DFT results

harmonic transition-state theory on rev-vdW-DF2 run on reaction Ni(tmeda)Cl* + AlH3Cl* → NiH(tmeda)Cl* + AlH2Cl* on Al-terminated Ni2Al3(10-11), tmeda: tetramethylethylenediamine (remark: this method missed its lab check on barriers; the barrier may be far too high, as the path may not begin at the reactant's lowest pose; only an estimate, as no saddle converged) finished: lg(kf/s⁻¹) at 200 °C, site-normalised, unit coverages = 7.2, lg(kf/s⁻¹) at 300 °C, site-normalised, unit coverages = 8.2, lg(kf/s⁻¹) at 400 °C, site-normalised, unit coverages = 9.0, log₁₀(k_−1/s⁻¹), reverse step, per site with θ = 1 for each reacting adsorbate, T = 300 °C = 7.5
harmonic transition-state theory on optB88-vdW//rev-vdW-DF2 run on elementary step Ti(CH3)* → Ti* + CH3* on the Si/Ti-terminated Ti5Si3(0001) slab (remark: the same calculation in rev-vdW-DF2 missed its lab check on barriers; the program warned about an electronic state) finished: base-10 logarithm of the forward reaction rate constant in s⁻¹ at 200 °C = 5.7, base-10 logarithm of the forward reaction rate constant in s⁻¹ at 300 °C = 6.9, base-10 logarithm of the forward reaction rate constant in s⁻¹ at 400 °C = 7.8, log₁₀(k_−1/s⁻¹), reverse step, per site with θ = 1 for each reacting adsorbate, T = 300 °C = 3.4
harmonic transition-state theory on optB88-vdW//rev-vdW-DF2 run on the reaction Cu(P(CH3)3)(acac)* + H* → Cu(P(CH3)3)* + Hacac* on Al/Cu-terminated η2-CuAl(001) (axes b < c < a), Hacac: acetylacetone (enol), acac: acetylacetonate (remark: the same calculation in rev-vdW-DF2 missed its lab check on barriers; the path's real top is probably higher; only an estimate, as no saddle converged) finished: lg(kf/s⁻¹) at 200 °C, site-normalised, unit coverages = -4.2, lg(kf/s⁻¹) at 300 °C, site-normalised, unit coverages = -1.2, lg(kf/s⁻¹) at 400 °C, site-normalised, unit coverages = 0.9, log₁₀(k_−1/s⁻¹), reverse step, per site with θ = 1 for each reacting adsorbate, T = 300 °C = -1.0
harmonic transition-state theory on RPBE//rev-vdW-DF2 run on the reaction MoF6* → MoF5* + F* on Si-terminated Mo3Si(110) precovered with 3.0 N(CH3)2 per nm², 1.35 nm² cell (remark: the layer rearranges into a higher form than its reference, and a lower one may exist; may be too fast, as any rise to the separated fragments isn't counted) finished: base-10 logarithm of the forward reaction rate constant in s⁻¹ at 200 °C = 3.2, base-10 logarithm of the forward reaction rate constant in s⁻¹ at 300 °C = 4.8, base-10 logarithm of the forward reaction rate constant in s⁻¹ at 400 °C = 5.8
harmonic transition-state theory on r2SCAN+rVV10//rev-vdW-DF2 run on reaction step c-C5H5* → CHCHCHCHCH* over Rh(100) (remark: the same calculation in rev-vdW-DF2 missed its lab check on barriers) finished: base-10 logarithm of the forward reaction rate constant in s⁻¹ at 200 °C = 2.1, base-10 logarithm of the forward reaction rate constant in s⁻¹ at 300 °C = 3.9, base-10 logarithm of the forward reaction rate constant in s⁻¹ at 400 °C = 5.2, log10 of the reverse rate coefficient in s⁻¹ at 300 °C = 7.3
harmonic transition-state theory on rev-vdW-DF2 run on surface reaction CH3CH2OH_ads → CH2CH2OH_ads + H_ads on Mo(110) with 8.9 × 10¹⁴ cm⁻² of preadsorbed Cl, 1.12 nm² of surface per periodic cell (remark: this method missed its lab check on clean surfaces' barriers; the layer rearranges into a higher form than its reference, and a lower one may exist) finished: base-10 logarithm of the forward reaction rate constant in s⁻¹ at 200 °C = -6.1, base-10 logarithm of the forward reaction rate constant in s⁻¹ at 300 °C = -3.2, base-10 logarithm of the forward reaction rate constant in s⁻¹ at 400 °C = -1.1, log₁₀(k_−1/s⁻¹), reverse step, per site with θ = 1 for each reacting adsorbate, T = 300 °C = 8.0, decadic logarithm of the reactive sticking coefficient at 300 °C in the absence of blocking by the layer = -16.6
harmonic transition-state theory on r2SCAN+rVV10//rev-vdW-DF2 run on AlH3* → AlH2* + H* on the Al-terminated NiAl(100) surface (remark: the same calculation in rev-vdW-DF2 missed its lab check on barriers) finished: base-10 logarithm of the forward reaction rate constant in s⁻¹ at 200 °C = 8.5, base-10 logarithm of the forward reaction rate constant in s⁻¹ at 300 °C = 9.4, base-10 logarithm of the forward reaction rate constant in s⁻¹ at 400 °C = 10.1, log₁₀(k_−1/s⁻¹), reverse step, per site with θ = 1 for each reacting adsorbate, T = 300 °C = 8.6, log₁₀ of the surface reaction probability per collision from the gas phase at 300 °C = 0.0
harmonic transition-state theory on RPBE//rev-vdW-DF2 run on the reaction CoCp(CO)2* → Co(cyclo[CCHCHCHCH])(CO)2* + H* on Si-terminated CoSi2(111) precovered with 8.1 Cl per nm², 1.49 nm² cell (remark: the surface itself rearranges; the layer rearranges into a higher form than its reference, and a lower one may exist; may be too fast, as any rise to the separated fragments isn't counted; the reactant is unbound in this method, so this means little) finished: base-10 logarithm of the forward reaction rate constant in s⁻¹ at 200 °C = -28.8, base-10 logarithm of the forward reaction rate constant in s⁻¹ at 300 °C = -21.8, base-10 logarithm of the forward reaction rate constant in s⁻¹ at 400 °C = -16.8
harmonic transition-state theory on RPBE//rev-vdW-DF2 run on SiH3CH3* → CH3* + SiH3* on the Co/Si-terminated CoSi(100) surface with 0.6 iPr-dad nm⁻² preadsorbed, 1.56 nm² cell, iPr-dad: 1,4-diisopropyl-1,4-diazabutadiene (remark: an adsorbed state may be short-lived; it may split as it lands; the barrier may be too high, as the path starts above the reactants' lowest state) finished: base-10 logarithm of the forward reaction rate constant in s⁻¹ at 200 °C = -1.3, base-10 logarithm of the forward reaction rate constant in s⁻¹ at 300 °C = 1.0, base-10 logarithm of the forward reaction rate constant in s⁻¹ at 400 °C = 2.7
harmonic transition-state theory on RPBE//rev-vdW-DF2 run on reaction SiH2Cl2* → SiHCl2* + H* on Si-terminated IrSi(011) (axes b < a < c) precovered with 4.4 PF3 per nm², 1.57 nm² of surface per periodic cell (remark: the reactant is unbound in this method, so this means little) finished: base-10 logarithm of the forward reaction rate constant in s⁻¹ at 200 °C = -5.5, base-10 logarithm of the forward reaction rate constant in s⁻¹ at 300 °C = -2.6, base-10 logarithm of the forward reaction rate constant in s⁻¹ at 400 °C = -0.6
harmonic transition-state theory on optB88-vdW//rev-vdW-DF2 run on AlCl3F* → AlCl3* + F* on D0₂₃-ZrAl3(110), Al-terminated (remark: the same calculation in rev-vdW-DF2 missed its lab check on barriers) finished: base-10 logarithm of the forward reaction rate constant in s⁻¹ at 200 °C = 11.3, base-10 logarithm of the forward reaction rate constant in s⁻¹ at 300 °C = 11.6, base-10 logarithm of the forward reaction rate constant in s⁻¹ at 400 °C = 11.8, log₁₀(k_−1/s⁻¹), reverse step, per site with θ = 1 for each reacting adsorbate, T = 300 °C = 9.4
harmonic transition-state theory on rev-vdW-DF2 run on decomposition of surface-bound CH2C(OH)CHCO to surface-bound CH2C(O)CHCO and hydrogen adatom on Pt(111) (remark: this method missed its lab check on barriers) finished: base-10 logarithm of the forward reaction rate constant in s⁻¹ at 200 °C = 8.1, base-10 logarithm of the forward reaction rate constant in s⁻¹ at 300 °C = 9.0, base-10 logarithm of the forward reaction rate constant in s⁻¹ at 400 °C = 9.6, log₁₀(k_−1/s⁻¹), reverse step, per site with θ = 1 for each reacting adsorbate, T = 300 °C = 9.2, log₁₀ of the surface reaction probability per collision from the gas phase at 300 °C = 0.0